Computed values

Compound  System  Functional  Remark  Minimum Al-Al interatomic distance in the cluster [angstrom]  d_min(O_surf) [angstrom]  Bader charge transfer from the cluster to the support (positive when the cluster loses electrons) [e]  μ_spin(cluster), Hirshfeld [Bohr magnetons]  Energy to detach the cluster from the support with its shape held frozen (positive if bound) [eV]
supported Al_3 cluster on W(110) with a half-monolayer (2×1) adlayer of O in 3-fold hollows  lowest-energy configuration found, surface reaction allowed  r2SCAN+rVV10  it reacts with the surface, and a lower structure may well be missing  2.61  1.69  5.72  0.0  8.90